According to DFT-HSE06, Cu(OH)F (space group P21/c) has a theoretical VBM–CBM gap of 3.75 eV.
At the DFT-HSE06 level, ThSnOS2 (space group P4/nmm, No. 129) shows a theoretical VBM–CBM gap of 1.43 eV.
According to an optimally tuned hybrid with spin-orbit coupling, cotunnite-type BaBr2 has a theoretical VBM–CBM gap of 6.69 eV.
At the DD-RSH-CAM with spin-orbit coupling level, Na2GeP2S6 (space group P312) shows a theoretical VBM–CBM gap of 3.08 eV.